{"formula": "tetragonal P4mm PbZr0.5Ti0.5O3(001) ferroelectric capacitor with Pt(001) electrodes under short-circuit boundary conditions", "case": "17 cation planes thick, ending in PbO, ordered alloy, fcc Pt strained to fit the film, abrupt single-domain model, planes counted from the interface that the polarization points away from", "xc": "r²SCAN+rVV10", "remark": "not checked against measurements", "average cation charge from Bader analysis in cation layer 13 [e]": 1.40, "average cation charge from Bader analysis in cation layer 14 [e]": 2.46, "average cation charge from Bader analysis in cation layer 15 [e]": 1.40, "average cation charge from Bader analysis in cation layer 16 [e]": 2.45, "average cation charge from Bader analysis in cation layer 17 [e]": 1.12}
{"formula": "shorted SrRuO3(001)/PbTiO3(001)/SrRuO3(001) MFM stack (tetragonal P4mm ferroelectric, SrO electrode termination)", "case": "17 cation planes thick, ending in TiO2, cubic perovskite SrRuO3 strained to fit the film, abrupt single-domain model, with Hf in place of all the outermost cations at its top interface, polarized toward the top interface, planes counted from the interface that the polarization points away from", "xc": "r²SCAN+rVV10", "remark": "not checked against measurements", "average cation charge from Bader analysis in cation layer 13 [e]": 2.31, "average cation charge from Bader analysis in cation layer 14 [e]": 1.44, "average cation charge from Bader analysis in cation layer 15 [e]": 2.31, "average cation charge from Bader analysis in cation layer 16 [e]": 1.44, "average cation charge from Bader analysis in cation layer 17 [e]": 2.56}
{"formula": "a shorted capacitor of tetragonal (P4mm) BaTiO3 (001) between Pt(001) electrodes", "case": "17 cation planes thick, ending in BaO, at -1% biaxial strain, fcc Pt strained to fit the film, abrupt single-domain model, planes counted from the interface that the polarization points away from", "xc": "r²SCAN+rVV10", "remark": "not checked against measurements", "average cation charge from Bader analysis in cation layer 13 [e]": 1.56, "average cation charge from Bader analysis in cation layer 14 [e]": 2.28, "average cation charge from Bader analysis in cation layer 15 [e]": 1.56, "average cation charge from Bader analysis in cation layer 16 [e]": 2.26, "average cation charge from Bader analysis in cation layer 17 [e]": 1.54}
{"formula": "tetragonal P4mm PbTiO3(001) ferroelectric capacitor with Pt(001) electrodes under short-circuit boundary conditions", "case": "16 cation planes thick, ending in TiO2 below and PbO above, fcc Pt strained to fit the film, abrupt single-domain model, polarized toward the top interface, planes counted from the interface that the polarization points away from", "xc": "r²SCAN+rVV10", "remark": "not checked against measurements", "average cation charge from Bader analysis in cation layer 13 [e]": 2.28, "average cation charge from Bader analysis in cation layer 14 [e]": 1.43, "average cation charge from Bader analysis in cation layer 15 [e]": 2.28, "average cation charge from Bader analysis in cation layer 16 [e]": 1.15}
{"formula": "KNbO3(001) thin-film capacitor (polar tetragonal P4mm phase) with Ru-terminated RuAl(001) electrodes at zero bias (short circuit)", "case": "17-cation-layer film, NbO2 termination, CsCl-structured RuAl strained to the film lattice, abrupt monodomain model, polarization pointing from the first layer to the last", "xc": "r²SCAN+rVV10", "remark": "not checked against measurements; the electrode is strained by up to 5.8%", "average cation charge from Bader analysis in cation layer 13 [e]": 2.86, "average cation charge from Bader analysis in cation layer 14 [e]": 0.83, "average cation charge from Bader analysis in cation layer 15 [e]": 2.85, "average cation charge from Bader analysis in cation layer 16 [e]": 0.83, "average cation charge from Bader analysis in cation layer 17 [e]": 2.38}
{"formula": "shorted SrRuO3(001)/BaTiO3(001)/SrRuO3(001) MFM stack (tetragonal P4mm ferroelectric, RuO2 electrode termination)", "case": "17 cation planes thick, ending in BaO, cubic perovskite SrRuO3 strained to fit the film, abrupt single-domain model, with Ca in place of all the outermost cations at its top interface, polarized toward the top interface, planes counted from the interface that the polarization points away from", "xc": "r²SCAN+rVV10", "remark": "not checked against measurements", "average cation charge from Bader analysis in cation layer 13 [e]": 1.56, "average cation charge from Bader analysis in cation layer 14 [e]": 2.30, "average cation charge from Bader analysis in cation layer 15 [e]": 1.56, "average cation charge from Bader analysis in cation layer 16 [e]": 2.29, "average cation charge from Bader analysis in cation layer 17 [e]": 1.64}
{"formula": "tetragonal P4mm PbTiO3(001) ferroelectric capacitor with V(001) electrodes under short-circuit boundary conditions", "case": "17 cation planes thick, ending in PbO, bcc V strained to fit the film, abrupt single-domain model, planes counted from the interface that the polarization points away from", "xc": "r²SCAN+rVV10", "remark": "not checked against measurements; the electrode is strained by up to 7.9%", "average cation charge from Bader analysis in cation layer 13 [e]": 1.42, "average cation charge from Bader analysis in cation layer 14 [e]": 2.28, "average cation charge from Bader analysis in cation layer 15 [e]": 1.42, "average cation charge from Bader analysis in cation layer 16 [e]": 2.24, "average cation charge from Bader analysis in cation layer 17 [e]": 0.51}
{"formula": "shorted SrMoO3(001)/KNbO3(001)/SrMoO3(001) MFM stack (tetragonal P4mm ferroelectric, SrO electrode termination)", "case": "17 cation planes thick, ending in NbO2, cubic perovskite SrMoO3 strained to fit the film, abrupt single-domain model, planes counted from the interface that the polarization points away from", "xc": "r²SCAN+rVV10", "remark": "not checked against measurements", "average cation charge from Bader analysis in cation layer 13 [e]": 2.82, "average cation charge from Bader analysis in cation layer 14 [e]": 0.83, "average cation charge from Bader analysis in cation layer 15 [e]": 2.83, "average cation charge from Bader analysis in cation layer 16 [e]": 0.83, "average cation charge from Bader analysis in cation layer 17 [e]": 2.76}
{"formula": "tetragonal P4mm KNbO3(001) ferroelectric capacitor with Al(001) electrodes under short-circuit boundary conditions", "case": "17 cation planes thick, ending in NbO2, fcc Al strained to fit the film, abrupt single-domain model, planes counted from the interface that the polarization points away from", "xc": "r²SCAN+rVV10", "remark": "not checked against measurements", "average cation charge from Bader analysis in cation layer 13 [e]": 2.84, "average cation charge from Bader analysis in cation layer 14 [e]": 0.83, "average cation charge from Bader analysis in cation layer 15 [e]": 2.81, "average cation charge from Bader analysis in cation layer 16 [e]": 0.83, "average cation charge from Bader analysis in cation layer 17 [e]": 2.09}
{"formula": "BaTiO3(001) thin-film capacitor (polar tetragonal P4mm phase) with Ir-terminated IrAl(001) electrodes at zero bias (short circuit)", "case": "16 cation planes thick, ending in TiO2 below and BaO above, CsCl-type IrAl strained to fit the film, abrupt single-domain model, polarized toward the top interface, planes counted from the interface that the polarization points away from", "xc": "r²SCAN+rVV10", "remark": "not checked against measurements; the electrode is strained by up to 6.2%", "average cation charge from Bader analysis in cation layer 13 [e]": 2.28, "average cation charge from Bader analysis in cation layer 14 [e]": 1.57, "average cation charge from Bader analysis in cation layer 15 [e]": 2.27, "average cation charge from Bader analysis in cation layer 16 [e]": 1.53}
{"formula": "tetragonal P4mm PbTiO3(001) ferroelectric capacitor with Cr(001) electrodes under short-circuit boundary conditions", "case": "17 cation planes thick, ending in PbO, bcc Cr strained to fit the film, abrupt single-domain model, planes counted from the interface that the polarization points away from", "xc": "r²SCAN+rVV10", "remark": "not checked against measurements", "average cation charge from Bader analysis in cation layer 13 [e]": 1.42, "average cation charge from Bader analysis in cation layer 14 [e]": 2.28, "average cation charge from Bader analysis in cation layer 15 [e]": 1.42, "average cation charge from Bader analysis in cation layer 16 [e]": 2.23, "average cation charge from Bader analysis in cation layer 17 [e]": 0.70}
{"formula": "BaTiO3(001) thin-film capacitor (polar tetragonal P4mm phase) with Ni-terminated NiAl(001) electrodes at zero bias (short circuit)", "case": "16 cation planes thick, ending in TiO2 below and BaO above, CsCl-type NiAl strained to fit the film, abrupt single-domain model, polarized toward the top interface, reached by spontaneous reversal from the opposite polarity, planes counted from the interface that the polarization points away from", "xc": "r²SCAN+rVV10", "remark": "not checked against measurements", "average cation charge from Bader analysis in cation layer 13 [e]": 2.29, "average cation charge from Bader analysis in cation layer 14 [e]": 1.56, "average cation charge from Bader analysis in cation layer 15 [e]": 2.27, "average cation charge from Bader analysis in cation layer 16 [e]": 1.48}